Simulation summary

* SrZn2Ti2O7 (Imm2), at 300 K: r²SCAN κ_lat 5.7 W/mK, κ_L (isotopically pure) 5.7 W/mK, phonon thermal conductivity κ_ph in grains of size 100 nm 4.0 W/mK, phonon thermal diffusivity 2.1 mm²/s, constant-volume volumetric heat capacity ρc_v 2.65 MJ/(m³ K), C_v-weighted anharmonic phonon linewidth as % of frequency 3.0
* Sr3MgGe2 (Ibam), at 300 K: r²SCAN lattice thermal conductivity κ_L in the a direction 1.6 W/mK, κ_L along b 1.6 W/mK, c-axis lattice thermal conductivity 1.6 W/mK
* Y3Mg2TiS8 (R-3m), at 300 K: r²SCAN κ_lat 7.1 W/mK, κ_L (isotopically pure) 7.1 W/mK, phonon thermal conductivity κ_ph in grains of size 100 nm 3.6 W/mK, phonon thermal diffusivity 4.4 mm²/s, constant-volume volumetric heat capacity ρc_v 1.60 MJ/(m³ K), C_v-weighted anharmonic phonon linewidth as % of frequency 1.3
* LaNiBi (F-43m, cubic), at T = 600 K: r²SCAN κ_lat 1.5 W/mK, κ_L (isotopically pure) 1.5 W/mK, phonon thermal conductivity κ_ph in grains of size 100 nm 1.3 W/mK, phonon thermal diffusivity 0.91 mm²/s, constant-volume volumetric heat capacity ρc_v 1.64 MJ/(m³ K), C_v-weighted anharmonic phonon linewidth as % of frequency 5.6
* InTeI (P21/c, monoclinic), at T = 300 K: r2SCAN+rVV10 lattice thermal conductivity κ_L in the a direction 0.40 W/mK, κ_L along b 0.80 W/mK, c-axis lattice thermal conductivity 0.84 W/mK
* ordered NiGe0.125Si0.875 (P-1, triclinic), at T = 600 K: r²SCAN (remark: metallic, and in good metals electrons carry most of the heat; the lattice part leaves out scattering by electrons, so may be too high) κ_lat 3.8 W/mK, κ_L (isotopically pure) 3.8 W/mK, phonon thermal conductivity κ_ph in grains of size 100 nm 3.1 W/mK, phonon thermal diffusivity 1.1 mm²/s, constant-volume volumetric heat capacity ρc_v 3.32 MJ/(m³ K), C_v-weighted anharmonic phonon linewidth as % of frequency 2.4
* ZrVO4 (P2/c), at 600 K: r2SCAN+U lattice thermal conductivity κ_L in the a direction 4.9 W/mK, κ_L along b 3.4 W/mK, c-axis lattice thermal conductivity 5.3 W/mK
* scheelite-type ZrGeO4, at T = 600 K: r²SCAN κ_lat 6.7 W/mK, κ_L (isotopically pure) 6.8 W/mK, phonon thermal conductivity κ_ph in grains of size 100 nm 5.3 W/mK, phonon thermal diffusivity 1.9 mm²/s, constant-volume volumetric heat capacity ρc_v 3.58 MJ/(m³ K), C_v-weighted anharmonic phonon linewidth as % of frequency 2.5
* Ca2MoO4 (Pbca, orthorhombic), at T = 600 K: r2SCAN+U lattice thermal conductivity κ_L in the a direction 3.4 W/mK, κ_L along b 3.2 W/mK, c-axis lattice thermal conductivity 2.9 W/mK
* ZnNiTiO4 (Imma, orthorhombic), at T = 300 K: r2SCAN+U lattice thermal conductivity κ_L in the a direction 11 W/mK, κ_L along b 15 W/mK, c-axis lattice thermal conductivity 9.4 W/mK
* LaMnSbO (P4/nmm, tetragonal), at T = 300 K: r²SCAN κ_lat 6.3 W/mK, κ_L (isotopically pure) 6.3 W/mK, phonon thermal conductivity κ_ph in grains of size 100 nm 4.1 W/mK, phonon thermal diffusivity 3.6 mm²/s, constant-volume volumetric heat capacity ρc_v 1.76 MJ/(m³ K), C_v-weighted anharmonic phonon linewidth as % of frequency 1.4
* double perovskite Sr2YRuO6, at T = 300 K: r²SCAN κ_lat 3.1 W/mK, κ_L (isotopically pure) 3.1 W/mK, phonon thermal conductivity κ_ph in grains of size 100 nm 2.4 W/mK, phonon thermal diffusivity 1.3 mm²/s, constant-volume volumetric heat capacity ρc_v 2.46 MJ/(m³ K), C_v-weighted anharmonic phonon linewidth as % of frequency 2.7
* Ba3TiS5 (I4/mcm, tetragonal), at T = 300 K: r2SCAN+rVV10 lattice thermal conductivity κ_L in the a direction 0.87 W/mK, κ_L along b 0.87 W/mK, c-axis lattice thermal conductivity 0.85 W/mK
* CoSc2TiO6 (R3, rhombohedral), at T = 600 K: r2SCAN+U lattice thermal conductivity κ_L in the a direction 4.2 W/mK, κ_L along b 4.2 W/mK, c-axis lattice thermal conductivity 4.0 W/mK
* Ba2WS5 (I4mm, tetragonal), at T = 300 K: r2SCAN+rVV10 κ_lat 1.0 W/mK, κ_L (isotopically pure) 1.0 W/mK, phonon thermal conductivity κ_ph in grains of size 100 nm 0.81 W/mK, phonon thermal diffusivity 0.74 mm²/s, constant-volume volumetric heat capacity ρc_v 1.41 MJ/(m³ K), C_v-weighted anharmonic phonon linewidth as % of frequency 5.1
* Ba2CoSi2O7 (P-421m, tetragonal), at T = 300 K: r2SCAN+U κ_lat 2.9 W/mK, κ_L (isotopically pure) 2.9 W/mK, phonon thermal conductivity κ_ph in grains of size 100 nm 1.8 W/mK, phonon thermal diffusivity 1.5 mm²/s, constant-volume volumetric heat capacity ρc_v 1.96 MJ/(m³ K), C_v-weighted anharmonic phonon linewidth as % of frequency 2.4